Calculated properties

HSE06 run on monoclinic ZrO2, Mg_Zr–H_i, charge 0, spin 1/2, about C1 symmetry (remark: this charge is never the stable one) finished: sum of H atomic spin populations = 0.00 electrons, sum of Mg atomic spin populations = 0.00 electrons, sum of O atomic spin populations = 1.03 electrons, sum of Zr atomic spin populations = -0.04 electrons
r2SCAN on HSE06 geometries run on MgO (space group Fm-3m), Ti_Mg–H_i, charge -1, spin 1, about C3v symmetry finished: sum of H atomic spin populations = 0.05 electrons, sum of Mg atomic spin populations = 0.08 electrons, sum of O atomic spin populations = 0.25 electrons, sum of Ti atomic spin populations = 1.62 electrons
r2SCAN on HSE06 geometries run on HfZrO4 (space group Pc), W_Hf–H_i, polar orthorhombic phase, Hf and Zr in alternate (001) planes, charge 0, spin 1/2, about C1 symmetry finished: sum of H atomic spin populations = -0.01 electrons, sum of Hf atomic spin populations = 0.01 electrons, sum of O atomic spin populations = 0.19 electrons, sum of W atomic spin populations = 0.77 electrons, sum of Zr atomic spin populations = 0.04 electrons
DD-PBE0 on HSE06 geometries run on monoclinic HfO2 (space group P21/c), Zr on Hf's site next to interstitial H, charge 0, spin 1/2, about C1 symmetry (remark: this charge is never the stable one) finished: sum of H atomic spin populations = 0.01 electrons, sum of Hf atomic spin populations = 0.21 electrons, sum of O atomic spin populations = 0.30 electrons, sum of Zr atomic spin populations = 0.47 electrons
HSE06 run on A-type La2O3, N_O–H_i, charge -1, spin 1/2, on the O site with 6 La at a mean 2.73 Å, about C3v symmetry (remark: this charge is never the stable one) finished: sum of H atomic spin populations = 0.19 electrons, sum of La atomic spin populations = 0.41 electrons, sum of N atomic spin populations = 0.05 electrons, sum of O atomic spin populations = 0.35 electrons
r2SCAN on HSE06 geometries run on ZrSiO4 (space group I41/amd), interstitial H, charge 0, spin 1/2, about C1 symmetry (remark: this charge is never the stable one) finished: sum of H atomic spin populations = 0.02 electrons, sum of O atomic spin populations = 0.20 electrons, sum of Si atomic spin populations = 0.02 electrons, sum of Zr atomic spin populations = 0.76 electrons